formula  space group  functional  result
Cs2RbGdF6  Fm-3m, #225  r2SCAN shifted to the HSE06 gap  refractive index at long wavelengths 1.46; electronic permittivity 2.12; refractive index at 589 nm 1.46; Abbe number 91; onset of direct absorption at 1 per μm 8.82 eV; theoretical onset above band gap 0.99 eV
BiInSn2Se5  Cmc2_1, #36  r2SCAN+rVV10  hole mass (along c) 0.58 m_e; hole mass (along a) 0.73 m_e; hole mass (along b) 2.3 m_e